First-principles data

Formula, Space group, Method, Result
PaHBrCl, "R3m, no. 160", r2SCAN+rVV10, DOS(EF) (with SOC) 0.04 per eV per atom
ZrTaMnFe, "F-43m, no. 216", DFT-r2SCAN, DOS(EF) (with SOC) 0.35 per eV per atom; SOC-corrected cohesive energy 5.23 eV/atom